[Boltzmann equation in r2SCAN+U] CrSmO₃ [Pnma, #62] (remark: without scattering by spins): ratio of the best direction's lattice thermal conductivity to the worst's at 300 K by the Boltzmann equation in r2SCAN+U = 1.13, lattice thermal conductivity in its worst direction at 300 K by the Boltzmann equation in r2SCAN+U = 8.63 W/(m K), mean lattice thermal conductivity in r2SCAN+U at 300 K = 9.39 W/(m K)